Computed values

Compound	Space group	Functional	Remark	Result
orthorhombic PdS$_{2}$ (001) deposited on orthorhombic Ag$_{2}$SO$_{4}$ (011)	-	r2SCAN+rVV10	-	work of separation (WoS) 0.532 J/m^2; minimum atom–atom distance between film and substrate 2.55 angstrom; interface dipole barrier -0.726 eV
hexagonal C (0001) contact to cubic Ca$_{3}$SnO (110)	-	r2SCAN+rVV10 with HSE06 band edges	this method failed a lab check: a barrier's change between two metals on one substrate	φ$_{Bn}$ 0.715 eV; φ$_{Bp}$ -0.474 eV
Dy on top of GaP (110)	-	r2SCAN with HSE06 band edges	this method failed a lab check: a barrier's change between two contacts on one III–V crystal; this method failed a lab check: a barrier's change between two nitrides or other such compounds on Si or Ge; 4f levels left out	φ$_{Bn}$ 1.29 eV; φ$_{Bp}$ 0.948 eV
Cm InGa3N4(010) [wurtzite (11-20)] on Fm-3m NaCl(100)	-	r2SCAN+rVV10 with HSE06 band edges	-	valence band lineup (InGa$_{3}$N$_{4}$ measured from NaCl) 2.86 eV; conduction band lineup (InGa$_{3}$N$_{4}$ measured from NaCl) -1.64 eV
tetragonal InBi (001) deposited on rhombohedral MgCN$_{2}$ (01$\bar{1}$2)	-	r2SCAN+rVV10	-	minimum atom–atom distance between film and substrate 3.41 angstrom; interface dipole barrier -0.232 eV
cubic TiPtGe (110) on an orthorhombic Sr$_{2}$SnS$_{4}$ (010) substrate, coincidence cell 2	-	r2SCAN+rVV10 with HSE06 band edges	-	valence band lineup (TiPtGe measured from Sr$_{2}$SnS$_{4}$) 1.87 eV; conduction band lineup (TiPtGe measured from Sr$_{2}$SnS$_{4}$) -0.216 eV
cubic TmMg (110) deposited on zinc-blende ZnTe (110)	-	r2SCAN+rVV10	this method failed a lab check: work of separation	work of separation (WoS) 1.57 J/m^2
VSi$_{2}$ on top of InAlP$_{2}$ (001)	-	r²SCAN	-	interfacial energy σ 1.43 J/m^2
orthorhombic ZnSb (100) on a cubic Si (110) substrate	-	r2SCAN+rVV10 with HSE06 band edges	-	valence band lineup (ZnSb measured from Si) 0.218 eV
rock-salt PbTe	Fm$\bar{3}$m, no. 225	HSE06 with spin-orbit coupling where it matters, at 300 K	-	HSE06 electron DOS mass 0.14 m₀
cubic LaMg$_{2}$ (110) deposited on cubic ZrRu (110)	-	r2SCAN+rVV10	-	work of separation (WoS) 2.48 J/m^2; minimum atom–atom distance between film and substrate 2.53 angstrom; work function difference (LaMg$_{2}$ minus ZrRu) -1.15 eV
bcc Li (100) deposited on orthorhombic Ta$_{5}$B$_{6}$ (010), coincidence cell 4	-	r2SCAN+rVV10	-	minimum atom–atom distance between film and substrate 2.14 angstrom